Calculated properties

crystal; system; method; remark; result
clean Pt(111); "reaction C4H9S* + H2 → BuSH + H* at a full inhibitor layer of butanethiol (bound by BuSH → C4H9S* + ½ H2; 5.4 per nm²), supercell area of 1.67 nm²"; RPBE//r2SCAN+rVV10; "r2SCAN+rVV10 missed its lab check on layers' densities and losses; a lower path may exist; the reference surface relaxed to a lower form"; "transition-state energy relative to the adsorbed state 1.19 eV; apparent barrier (transition state vs. separated reactants) 1.21 eV; largest barrier from a minimum on the path itself 0.84 eV"
clean Cu(111); "reaction Co(iPr-amd)2 → C16H33CoN4* + H* (by C-H scission; Co(iPr-amd)2 = bis(N,N'-diisopropylacetamidinato)cobalt), supercell area of 1.48 nm²"; r2SCAN+rVV10; "this method missed its lab check on barriers; a lower, reacted state exists; the adsorbed molecule has a nearly broken bond"; transition-state energy relative to the adsorbed state 0.89 eV
wurtzite CoO(0001) with 5.7 bridging OH per nm² (a model of cobalt's native oxide), carrying the product of MoOF4 → MoOF3* + F*; reaction MoOF3* + H2 → MoHOF2* + HF, supercell area of 1.40 nm²; optB88-vdW//r2SCAN+rVV10; "not checked against measurements; a lower path may exist; a spin crossing wasn't calculated; the precursor's own reaction is doubtful; the products lie above the transition state; the saddle covers only part of the step; this method nearly closes the oxide's gap"; "transition-state energy relative to the adsorbed state 1.05 eV; apparent barrier (transition state vs. separated reactants) 0.94 eV"
non-crystalline Si₃N₄ with 4.3 surface NH₂ and 4.3 surface NH per square nanometer; reaction N-H* + Mn(iPr-amd)2 → N-Mn(iPr-amd)* + HiPr-amd (Mn(iPr-amd)2 = bis(N,N'-diisopropylacetamidinato)manganese), supercell area of 2.33 nm²; ωB97M-V//r2SCAN+rVV10; "r2SCAN+rVV10 missed its lab check on barriers; a higher saddle may lie on the way; its edge-sharing tetrahedra may be unusually reactive; one patch of a glass that a learned potential made; the adsorbed molecule has a nearly broken bond; the slab has a lower form"; transition-state energy relative to the adsorbed state 0.37 eV
O-MoOF₃*-bearing amorphous WO₃ surface (4.1 OH per nm², representing native WOx) formed by O-H* + MoOF₄ → O-MoOF₃* + HF; reaction MoOF3* + H2 → MoHF3(OH)*, supercell area of 1.46 nm²; ωB97M-V//r2SCAN+rVV10; "not checked against measurements; from a constrained structure, not a true saddle; one patch of a glass that a learned potential made; the precursor's own reaction is doubtful"; "transition-state energy relative to the adsorbed state 2.21 eV; apparent barrier (transition state vs. separated reactants) 2.19 eV"
Cl/Si₀.₅Ge₀.₅(100)-(2×1) (two Cl per dimer, one on each atom); reaction Cl* + PH2(tBu) → H* + PH(tBu)Cl (PH2(tBu) = (tert-butyl)phosphine), supercell area of 1.22 nm²; HSE06-D3(BJ)//r2SCAN+rVV10; "r2SCAN+rVV10 missed its lab check on barriers; a lower path may exist; a lower, reacted state exists; one random arrangement of the alloy"; transition-state energy relative to the adsorbed state 2.32 eV
amorphous MoO₃ surface bearing 4.1 OH groups per square nanometer, a model of the native oxide on Mo metal; "reaction C4H10O3P* + H2O → BuPO3H2 + OH* at a full inhibitor layer of butylphosphonic acid (bound by BuPO3H2 + OH* → PC4H10O3* + H2O; 3.4 per nm²), supercell area of 1.46 nm²"; ωB97M-V//r2SCAN+rVV10; "r2SCAN+rVV10 missed its lab check on layers' densities and losses; from a constrained structure, not a true saddle; one patch of a glass that a learned potential made"; "transition-state energy relative to the adsorbed state 1.40 eV; apparent barrier (transition state vs. separated reactants) 0.95 eV"
TiN(111), with a full layer of O in the places of the next N, and H on one O in three; reaction O-H* + Ru(acac)2(CO)2 → O-Ru(acac)(CO)2* + Hacac (Ru(acac)2(CO)2 = bis(acetylacetonato)dicarbonylruthenium), 1.62 nm² cell; optB88-vdW//r2SCAN+rVV10; "r2SCAN+rVV10 missed its lab check on barriers; from a constrained structure, not a true saddle; its electronic state is in doubt"; "transition-state energy relative to the adsorbed state 0.80 eV; apparent barrier (transition state vs. separated reactants) -0.43 eV"